Calculated properties

Q: What does r²SCAN+rVV10 give for In3BiTe2 [#139]?
A: The ωp is 5.82 eV, the rms band velocity at the Fermi level is 10.8 ×10⁵ m/s, the product of electrical resistivity ρ and carrier mean free path λ is 16.1 ×10⁻¹⁶ Ω m², the smallest principal plasma frequency is 4.53 eV, the largest principal value of ωp is 6.37 eV and the ρλ along the most favorable axis is 13.2 ×10⁻¹⁶ Ω m².

Q: What does r²SCAN give for Ag3Cu2Y3 [#189]?
A: The ωp is 3.27 eV, the rms band velocity at the Fermi level is 4.00 ×10⁵ m/s, the product of electrical resistivity ρ and carrier mean free path λ is 20.9 ×10⁻¹⁶ Ω m², the smallest principal plasma frequency is 3.07 eV, the largest principal value of ωp is 3.64 eV and the ρλ along the most favorable axis is 15.9 ×10⁻¹⁶ Ω m².

Task: estimate the r²SCAN result for In3Ag4MgSr2 [#115].
Answer: ωp 4.88 eV, rms band velocity at the Fermi level 6.58 ×10⁵ m/s, product of electrical resistivity ρ and carrier mean free path λ 14.5 ×10⁻¹⁶ Ω m², smallest principal plasma frequency 3.53 eV, largest principal value of ωp 5.42 eV and ρλ along the most favorable axis 11.7 ×10⁻¹⁶ Ω m²

Task: estimate the r²SCAN result for PtNbTiHf [#99].
Answer: ωp 5.34 eV, rms band velocity at the Fermi level 5.02 ×10⁵ m/s, product of electrical resistivity ρ and carrier mean free path λ 9.05 ×10⁻¹⁶ Ω m², smallest principal plasma frequency 4.17 eV, largest principal value of ωp 5.84 eV and ρλ along the most favorable axis 7.62 ×10⁻¹⁶ Ω m²

Task: estimate the r²SCAN result for CuNi2Sr2 [#71].
Answer: ωp 3.46 eV, rms band velocity at the Fermi level 4.92 ×10⁵ m/s, product of electrical resistivity ρ and carrier mean free path λ 20.9 ×10⁻¹⁶ Ω m², smallest principal plasma frequency 2.77 eV, largest principal value of ωp 3.82 eV and ρλ along the most favorable axis 17.3 ×10⁻¹⁶ Ω m²

Q: What does r²SCAN give for Ga2CoLa6 [#189]?
A: The ωp is 2.35 eV, the rms band velocity at the Fermi level is 2.18 ×10⁵ m/s, the product of electrical resistivity ρ and carrier mean free path λ is 21.9 ×10⁻¹⁶ Ω m², the smallest principal plasma frequency is 1.93 eV, the largest principal value of ωp is 3.01 eV and the ρλ along the most favorable axis is 14.1 ×10⁻¹⁶ Ω m².

Task: estimate the r²SCAN result for Ru2VTa3 [#123].
Answer: ωp 3.68 eV, rms band velocity at the Fermi level 4.23 ×10⁵ m/s, product of electrical resistivity ρ and carrier mean free path λ 16.8 ×10⁻¹⁶ Ω m², smallest principal plasma frequency 2.79 eV, largest principal value of ωp 4.05 eV and ρλ along the most favorable axis 13.8 ×10⁻¹⁶ Ω m²

Q: What does r²SCAN give for AgCu2PtSc4 [#166]?
A: The ωp is 4.31 eV, the rms band velocity at the Fermi level is 4.58 ×10⁵ m/s, the product of electrical resistivity ρ and carrier mean free path λ is 12.8 ×10⁻¹⁶ Ω m², the smallest principal plasma frequency is 4.21 eV, the largest principal value of ωp is 4.36 eV and the ρλ along the most favorable axis is 12.5 ×10⁻¹⁶ Ω m².

Q: What does r²SCAN give for Al3YGe3 [#148]?
A: The ωp is 1.62 eV, the rms band velocity at the Fermi level is 4.30 ×10⁵ m/s, the product of electrical resistivity ρ and carrier mean free path λ is 87.2 ×10⁻¹⁶ Ω m², the smallest principal plasma frequency is 1.40 eV, the largest principal value of ωp is 1.71 eV and the ρλ along the most favorable axis is 76.8 ×10⁻¹⁶ Ω m².

Q: What does r²SCAN give for Er6Ni2Sn [Immm]?
A: The ωp is 1.63 eV, the rms band velocity at the Fermi level is 1.79 ×10⁵ m/s, the product of electrical resistivity ρ and carrier mean free path λ is 36.1 ×10⁻¹⁶ Ω m², the smallest principal plasma frequency is 1.53 eV, the largest principal value of ωp is 1.68 eV and the ρλ along the most favorable axis is 31.8 ×10⁻¹⁶ Ω m².

Q: What does r²SCAN+rVV10 give for Sr2Sn2AsP [P4mm]?
A: The ωp is 4.08 eV, the rms band velocity at the Fermi level is 8.07 ×10⁵ m/s, the product of electrical resistivity ρ and carrier mean free path λ is 26.8 ×10⁻¹⁶ Ω m², the smallest principal plasma frequency is 1.89 eV, the largest principal value of ωp is 4.82 eV and the ρλ along the most favorable axis is 20.3 ×10⁻¹⁶ Ω m².

Task: estimate the r²SCAN result for SrAg10In2 [Fmmm].
Answer: ωp 5.25 eV, rms band velocity at the Fermi level 8.70 ×10⁵ m/s, product of electrical resistivity ρ and carrier mean free path λ 16.3 ×10⁻¹⁶ Ω m², smallest principal plasma frequency 4.90 eV, largest principal value of ωp 5.56 eV and ρλ along the most favorable axis 14.7 ×10⁻¹⁶ Ω m²

Task: estimate the r²SCAN result for In3PdSc3Ge2 [#189].
Answer: ωp 2.98 eV, rms band velocity at the Fermi level 3.84 ×10⁵ m/s, product of electrical resistivity ρ and carrier mean free path λ 22.1 ×10⁻¹⁶ Ω m², smallest principal plasma frequency 2.45 eV, largest principal value of ωp 3.22 eV and ρλ along the most favorable axis 19.4 ×10⁻¹⁶ Ω m²

Task: estimate the r²SCAN result for AgAuBi [F-43m].
Answer: ωp 5.94 eV, rms band velocity at the Fermi level 10.0 ×10⁵ m/s and product of electrical resistivity ρ and carrier mean free path λ 14.2 ×10⁻¹⁶ Ω m²

Q: What does r²SCAN give for Au3Cu4 [#139]?
A: The ωp is 7.78 eV, the rms band velocity at the Fermi level is 10.7 ×10⁵ m/s, the product of electrical resistivity ρ and carrier mean free path λ is 8.92 ×10⁻¹⁶ Ω m², the smallest principal plasma frequency is 7.48 eV, the largest principal value of ωp is 7.92 eV and the ρλ along the most favorable axis is 8.52 ×10⁻¹⁶ Ω m².

Task: estimate the r²SCAN result for Sc4P3 [#166].
Answer: ωp 2.47 eV, rms band velocity at the Fermi level 3.99 ×10⁵ m/s, product of electrical resistivity ρ and carrier mean free path λ 33.1 ×10⁻¹⁶ Ω m², smallest principal plasma frequency 1.01 eV, largest principal value of ωp 2.94 eV and ρλ along the most favorable axis 23.4 ×10⁻¹⁶ Ω m²

Task: estimate the r²SCAN result for In12PdLa4 [#229].
Answer: ωp 3.16 eV, rms band velocity at the Fermi level 5.95 ×10⁵ m/s and product of electrical resistivity ρ and carrier mean free path λ 31.0 ×10⁻¹⁶ Ω m²

Q: What does r²SCAN give for Co2Ti3Zr4 [#12]?
A: The ωp is 2.55 eV, the rms band velocity at the Fermi level is 2.26 ×10⁵ m/s, the product of electrical resistivity ρ and carrier mean free path λ is 18.4 ×10⁻¹⁶ Ω m², the smallest principal plasma frequency is 1.98 eV, the largest principal value of ωp is 3.30 eV and the ρλ along the most favorable axis is 11.5 ×10⁻¹⁶ Ω m².

Task: estimate the r²SCAN+rVV10 result for Y6Ge2SbSe3 [#12].
Answer: ωp 3.12 eV, rms band velocity at the Fermi level 7.17 ×10⁵ m/s, product of electrical resistivity ρ and carrier mean free path λ 36.7 ×10⁻¹⁶ Ω m², smallest principal plasma frequency 2.90 eV, largest principal value of ωp 3.31 eV and ρλ along the most favorable axis 32.5 ×10⁻¹⁶ Ω m²

Q: What does r²SCAN give for Sn2Sc4CN [#164]?
A: The ωp is 4.23 eV, the rms band velocity at the Fermi level is 5.29 ×10⁵ m/s, the product of electrical resistivity ρ and carrier mean free path λ is 18.4 ×10⁻¹⁶ Ω m², the smallest principal plasma frequency is 1.24 eV, the largest principal value of ωp is 5.11 eV and the ρλ along the most favorable axis is 12.7 ×10⁻¹⁶ Ω m².

Q: What does r²SCAN+U give for IrZn2CuO6 [#14]?
A: The ωp is 0.28 eV, the rms band velocity at the Fermi level is 1.07 ×10⁵ m/s, the product of electrical resistivity ρ and carrier mean free path λ is 794 ×10⁻¹⁶ Ω m², the smallest principal plasma frequency is 0.18 eV, the largest principal value of ωp is 0.34 eV and the ρλ along the most favorable axis is 588 ×10⁻¹⁶ Ω m².

Q: What does r²SCAN give for ScNiRh [Imma]?
A: The ωp is 3.98 eV, the rms band velocity at the Fermi level is 2.94 ×10⁵ m/s, the product of electrical resistivity ρ and carrier mean free path λ is 10.3 ×10⁻¹⁶ Ω m², the smallest principal plasma frequency is 3.77 eV, the largest principal value of ωp is 4.13 eV and the ρλ along the most favorable axis is 8.88 ×10⁻¹⁶ Ω m².

Q: What does r²SCAN give for Ga3Pd12Sb [#123]?
A: The ωp is 3.27 eV, the rms band velocity at the Fermi level is 3.01 ×10⁵ m/s, the product of electrical resistivity ρ and carrier mean free path λ is 16.2 ×10⁻¹⁶ Ω m², the smallest principal plasma frequency is 2.74 eV, the largest principal value of ωp is 3.50 eV and the ρλ along the most favorable axis is 14.2 ×10⁻¹⁶ Ω m².

Task: estimate the r²SCAN result for Mn9Nb2Sc [#12].
Answer: ωp 1.14 eV, rms band velocity at the Fermi level 1.11 ×10⁵ m/s, product of electrical resistivity ρ and carrier mean free path λ 44.8 ×10⁻¹⁶ Ω m², smallest principal plasma frequency 1.09 eV, largest principal value of ωp 1.19 eV and ρλ along the most favorable axis 40.0 ×10⁻¹⁶ Ω m²